First-principles data

We ran r2SCAN+rVV10 on GaN (wurtzite), Li content 16.7% and Ta content 16.7% of cation sites (stress-free, one quasi-random Ga32Li8Ta8N48 cell, single domain) (remark: not checked against measurements; functionals disagree widely) and found that its piezoelectric constant e33 is 1.13 C/m².
When Al-doped polar orthorhombic Hf0.75Zr0.25O2 (Pca2₁) with Al on 6.25% of cation sites and charge-compensating vacancies on 1.56% of O sites (stress-free, one quasi-random Hf23Zr7Al2O63 cell, single domain, axis 1 the long one and 3 along the polarization as counted from fluorite) is calculated with r2SCAN+rVV10 (remark: not checked against measurements), the piezoelectric constant e33 is -1.43 C/m², the piezoelectric constant e31 is -1.83 C/m², the piezoelectric constant e32 is -1.65 C/m², the piezoelectric constant e15 is -0.34 C/m² and the piezoelectric constant e24 is 0.87 C/m².
When polar Pca2₁ Hf0.5Zr0.5O2 with cation-site Y and anion-site H fractions of 6.25% and 3.12% respectively (stress-free, one quasi-random Hf15Zr15Y2O62H2 cell, single domain, axis 1 the long one and 3 along the polarization as counted from fluorite) is calculated with r2SCAN (remark: not checked against measurements), the piezoelectric constant e33 is -1.28 C/m², the piezoelectric constant e31 is -1.64 C/m², the piezoelectric constant e32 is -1.57 C/m², the piezoelectric constant e15 is -0.24 C/m² and the piezoelectric constant e24 is 0.63 C/m².
When ZnO (wurtzite), Li content 16.7% and Ga content 16.7% of cation sites (stress-free, one quasi-random Zn32Li8Ga8O48 cell, single domain) is calculated with LDA (remark: not checked against measurements), the piezoelectric constant e33 is 1.33 C/m², the piezoelectric constant e31 is -0.60 C/m², the piezoelectric constant e15 is -0.52 C/m² and the piezoelectric constant e31,f of a clamped film is -1.26 C/m².
When Eu-doped polar orthorhombic HfO2 (Pca2₁) with Eu on 18.8% of cation sites and charge-compensating vacancies on 4.69% of O sites (stress-free, one quasi-random Hf26Eu6O61 cell, single domain, axis 1 the long one and 3 along the polarization as counted from fluorite) is calculated with PBEsol (remark: not checked against measurements; the polar phase is strongly distorted; a more distorted form of the stress-free polar phase is lower; functionals disagree widely), the piezoelectric constant e33 is -1.11 C/m².